DFT results

zinc-blende AlP in F-43m, No. 216, Al-site Ir
functional: hybrid DFT (HSE06)
nearest-neighbour distance dNN of Ir (neighbour: P), charge -1: 2.33 Å
off-center displacement of Ir (charge state -1): 0.01 Å